Calculated properties

compound	space group	system	method	remark	formation energy E_f [eV]
rhombohedral AlN8ScY6	R-3m, No. 166	neutral N interstitial, supercell size: 48 atoms, reference: pure elements	TM	doubtful: it includes the strain energy of another functional's geometry	1.30
trigonal Al4In2P5Sb	P3m1, No. 156	neutral In interstitial, supercell size: 36 atoms, reference: pure elements	SCAN+rVV10	doubtful: it includes the strain energy of another functional's geometry	3.51
WMoGeSi3	P4/mmm	neutral Ge-on-Mo antisite, 48-atom cell, from the pure elements	DFT (PBEsol)	-	5.07
tetragonal Cu2O8Sr5	I4/mmm, No. 139	neutral Sr vacancy (site 2 of 2), supercell size: 45 atoms, reference: pure elements	r2SCAN meta-GGA	-	7.89
Ti9ZnIn2	P4/mmm	neutral Ti vacancy (site 3 of 4), 24-atom cell, from the pure elements	DFT (PBEsol)	-	1.80
monoclinic Pt2Se3Te	P2/m, No. 10	neutral Te vacancy, supercell size: 24 atoms, reference: pure elements	HSE06 hybrid DFT	doubtful: it includes the strain energy of another functional's geometry	1.85
trigonal NbSe5Te3W3	P3m1, No. 156	neutral W interstitial, supercell size: 36 atoms, reference: pure elements	rVV10	-	3.05
hexagonal CaFe2Ni3	P6/mmm, No. 191	neutral Fe vacancy, supercell size: 36 atoms, reference: pure elements	DFT (PBEsol)	-	0.90
rhombohedral Cd2Mg2O7Zn3	R3m, No. 160	neutral Zn-on-Mg antisite (site 2 of 2), supercell size: 42 atoms, reference: pure elements	DFT-LDA	doubtful: it includes the strain energy of another functional's geometry	2.31
rhombohedral Cu3Si2	R-3m, No. 166	neutral Si-on-Cu antisite (next to 6 Cu and 6 Si), supercell of 35 atoms, under silicon-rich conditions	HSE06 hybrid DFT	doubtful: it includes the strain energy of another functional's geometry	1.39
orthorhombic CuLa4Pt3	Pmm2, No. 25	neutral Cu interstitial, supercell size: 32 atoms, reference: pure elements	DFT (PBEsol)	-	0.81
tetragonal Co14FeGe	P4/mmm, No. 123	neutral O at an interstitial site, supercell size: 32 atoms, reference: pure elements	r2SCAN meta-GGA	doubtful: it includes the strain energy of another functional's geometry	0.81